Computed values

Calculations on a neutral Ge-on-Te antisite (GeTe) (next to 2 Ag, 1 Ge and 3 Sn) in Ag2Sn3GeTe6 [P-1] (vs. pure elements, 36 atoms/cell) with SevenNet-l3i5 (machine-learned potential) yield an E_f of 0.98 eV.
Calculations on a neutral interstitial B atom (B_{i}) in Sc2Rh5P2 [P4/mmm] (vs. pure elements, 36 atoms/cell) with PBEsol (remark: doubtful) yield an E_f of 0.77 eV.
With MACE-MPA-0 (machine-learned potential), we obtain for a neutral Ag vacancy defect (VAg) in AgIn3As2Se2 [P-4m2] (vs. pure elements, 32 atoms/cell) an E_f of 0.38 eV.
Calculations on a neutral Pd interstitial in La5Pd2Ga [Fmmm] (32-atom cell, from the pure elements) with r2SCAN yield an E_f of -0.92 eV.
With HSE06, we obtain for a neutral Se vacancy defect (VSe) in CuHg2GaSe4 [I-42m] (vs. pure elements, 32 atoms/cell) (remark: doubtful: it includes the strain energy of another functional's geometry) an E_f of 2.15 eV.
Calculations on a neutral interstitial N atom (N_{i}) in BaLa8Ir4 [P-1] (vs. pure elements, 26 atoms/cell) with BEEF-vdW (remark: doubtful: it includes the strain energy of another functional's geometry) yield an E_f of -1.60 eV.
Calculations on a neutral Sr vacancy defect (VSr) (11-fold site) in Sr6PtBi2 [P-62m] (vs. pure elements, 27 atoms/cell) with rMS-RPBEl (remark: doubtful: it includes the strain energy of another functional's geometry) yield an E_f of 0.91 eV.
Calculations on a neutral As-on-Al antisite (AsAl) (site 1 of 5) in GaAl5As5Sb [P3m1] (vs. pure elements, 48 atoms/cell) with PBEsol yield an E_f of 2.04 eV.
Calculations on a neutral I vacancy defect (VI) in K2LaO6I [Fm-3m] (vs. pure elements, 40 atoms/cell) with PBEsol yield an E_f of 12.40 eV.
Calculations on a neutral Mg-on-Au antisite (MgAu) in Mg3Pt2Au [P4/mmm] (vs. pure elements, 54 atoms/cell) with PBEsol yield an E_f of 0.85 eV.
With PBEsol, we obtain for a neutral Fe vacancy defect (VFe) (next to 2 Co, 4 Fe, 2 Mn and 4 Ni) in MnFe4CoNi2 [P2/m] (vs. pure elements, 32 atoms/cell) (remark: doubtful) an E_f of 2.16 eV.
With r2SCAN, we obtain for the neutral In self-interstitial (In_{i}) in CaIn2PbCl6 [R3] (vs. pure elements, 30 atoms/cell) an E_f of 1.11 eV.
Calculations on a neutral Ga vacancy defect (VGa) (5-fold site) in Mg3Ga2O6 [R3m] (vs. pure elements, 33 atoms/cell) with r2SCAN yield an E_f of 9.42 eV.
Calculations on a neutral Ru-on-Li antisite (RuLi) in LiSr2RuO6 [Fm-3m] (vs. pure elements, 40 atoms/cell) with PET-OMat-S (machine-learned potential) yield an E_f of 0.65 eV.
Calculations on a neutral Al-on-Nb antisite (AlNb) in aluminum niobate [F-43m] (vs. pure elements, 24 atoms/cell) with SCAN (remark: doubtful: it includes the strain energy of another functional's geometry) yield an E_f of 5.73 eV.
Calculations on a neutral Pd vacancy defect (VPd) in LaPdBi2 [C2/m] (vs. pure elements, 32 atoms/cell) with MACE-MPA-0 (machine-learned potential) yield an E_f of 0.83 eV.